First-principles data

crystal; system; functional; remark; energy relative to the bulk monoclinic (P21/c) phase and free H2O at 0 K [meV per cation]
a free-standing (101) film of 2 cation layers cut from tetragonal (P42/nmc) Hf0.5Zr0.5O2; indexed on a 3.6 × 3.6 × 5.2 Å cell, Hf and Zr in alternate planes, with 4 H2O taken up on each face per 45 Å² cell; PBEsol on r2SCAN+rVV10 geometries; "not checked against measurements; it may have no barrier to the lower form; only metastable"; -151.1